With DFT-PBE, we obtain for the (111) surface of diamond cubic Si [Fd-3m] (9.4 Å film, hydrogen-capped) an electron affinity of 3.72 eV.

With HSE06@PBE, we obtain for the ordered Ge$_{0.25}$Si$_{0.75}$(11$\bar{2}$0) surface [R3m] (7.8 Å film, hydrogen-capped) an electron affinity of 3.18 eV.

With DFT-r2SCAN, we obtain for a (10-10) film of ZnS (about 13 Å thick, with Te for the outermost S) an electron affinity of 3.50 eV.

Calculations on the Ge$_2$Si(11$\bar{2}$0) surface [P3m1] (7.9 Å film, hydrogen-capped) with DFT (LDA) yield an electron affinity of 3.52 eV.

Calculations on the ordered Hg$_{0.5}$Zn$_{0.5}$Se(11$\bar{2}$0) surface [R3m] (6.2 Å film) with DFT-r2SCAN yield an electron affinity of 4.27 eV.

Calculations on the double perovskite strontium zinc tungstate(010) surface [P2$_1$/c] (8.4 Å film) with DFT-PBE yield an electron affinity of 3.46 eV.

Calculations on a freestanding sheet of Sb$_2$Se$_2$Te [R3m] (1 layer) with HSE06@PBE (remark: doubtful) yield an electron affinity of 4.51 eV.

With r²SCAN+rVV10, we obtain for a sheet of Au2SO4 [Fddd] (2 layers) an electron affinity of 4.17 eV.

With PBE+D3, we obtain for the (11-20) surface of Mg2AsCl [R3m] (6.5 Å film) an electron affinity of 4.00 eV.

Calculations on a (001) slab of lithium scandate (LiScO$_2$) [P4$_1$2$_1$2] (9.9 Å film) with rSCAN yield an electron affinity of 1.40 eV.

Calculations on the CuPt-ordered InP$_{0.5}$As$_{0.5}$(11$\bar{2}$0) surface (8.5 Å film) with DFT-PBE yield an electron affinity of 3.75 eV.

Calculations on the ordered Cd$_{0.5}$Zn$_{0.5}$S(11$\bar{2}$0) surface [P3m1] (5.9 Å film) with DFT-PBEsol yield an electron affinity of 3.91 eV.